Simulation summary

According to r²SCAN+rVV10, the reaction O-H* + Hf(NMe2)4 → O-Hf(NMe2)3* + HNMe2 (Hf(NMe2)4 = tetrakis(dimethylamido)hafnium) at a full inhibitor layer of butylamine (bound by BuNH2 + OH* → C4H10N* + H2O; 4.2 per nm²) on amorphous HfO2 surface with an OH density of 6.7 nm⁻² (1.19 nm² supercell) (remark: a surface atom is drawn up, over an unknown barrier; an unconfirmed saddle; one patch of a glass that a learned potential made) has an interatomic distance between the reacting hydrogen and nitrogen atoms at the transition state of 1.31 Å, an interatomic distance between the reacting hafnium and oxygen atoms at the transition state of 2.24 Å, an interatomic distance between the reacting oxygen and hydrogen atoms at the transition state of 1.19 Å and an interatomic distance between the reacting hafnium and nitrogen atoms at the transition state of 2.24 Å. According to r²SCAN+rVV10, the reaction [C4H10N]H* + HfCp(NMe2)3 → [C4H10N]Hf(C5H5)(NMe2)2* + HNMe2 (HfCp(NMe2)3 = (cyclopentadienyl)tris(dimethylamido)hafnium) at a full inhibitor layer of butylamine (bound by BuNH2 → C4H11N*; 1.7 per nm²), less one molecule per cell, on amorphous Si3N4 with 4.3 NH2 and 4.3 NH per nm² (1.16 nm² cell) (remark: one patch of a glass that a learned potential made; the slab has a lower form) has a reacting H-N distance at the transition state (shorter of two) of 1.29 Å, a longer of the two H-N distances involved in the reaction at the transition state of 1.33 Å, a reacting Hf-N distance at the transition state (shorter of two) of 2.21 Å and a longer of the two Hf-N distances involved in the reaction at the transition state of 3.74 Å.